Calculated properties

We ran HSE06 on r²SCAN geometries on an O atom (bonded to 1 In and 2 Ga; 2.17 Å from the defect) at interstitial H (charge -1; as a hydroxyl; nearest metals Ga at 2.2 Å, Zn at 2.4 Å, Ga at 2.4 Å, In at 2.9 Å and Ga at 3.0 Å) in amorphous InGaZnO4 (remark: such values missed their lab check; a learned potential made the glass; metals trap two of the electrons, and in HSE06 such forms are almost never as stable as charge +1; includes a lasting rearrangement of the glass) and found that its ¹⁷O QCC (C_Q) is 6.23 MHz.

When an O atom (bonded to 3 In; 3.36 Å from the defect) at interstitial H (charge +1; as a hydroxyl; nearest metals In at 2.6 Å, Ga at 2.6 Å, In at 2.6 Å, Ga at 2.6 Å and In at 2.9 Å) in a-InGaZnO (In:Ga:Zn = 2:1:1) is calculated with HSE06 on r²SCAN geometries (remark: such values missed their lab check; a learned potential made the glass; includes a lasting rearrangement of the glass), the ¹⁷O QCC (C_Q) is 6.22 MHz.